Calculated properties

TiV$_{2}$ [P6$_{3}$/mmc]
functional: HSE06 hybrid DFT
N(E) within ~0.4 eV of E$_{F}$: 1.499 states/eV per atom

Ti$_{7}$VSi$_{8}$ [Pmmm], point defect $\mathrm{Ge_{Si}}$ (next to 4 Si, 7 Ti and 1 V), substitution level 1/16
functional: optPBE-vdW
N(E) within ~0.4 eV of E$_{F}$: 0.647 states/eV per atom

MoSi2-type Ti$_{2}$Pd, point defect $\mathrm{Mn_{Ti}}$, substitution level 1/18
functional: DFT (PBEsol)
N(E) within ~0.4 eV of E$_{F}$: 0.854 states/eV per atom
spin polarization near the Fermi level: 5.70 %
maximum local spin moment: 2.957 Bohr magnetons

Zn$_{7}$Al [C2/m], neutral point defect $\mathrm{V_{Zn}}$ (next to 12 Zn), periodic cell with 32 atoms
functional: DFT (PBEsol)
N(E) within ~0.4 eV of E$_{F}$: 0.325 states/eV per atom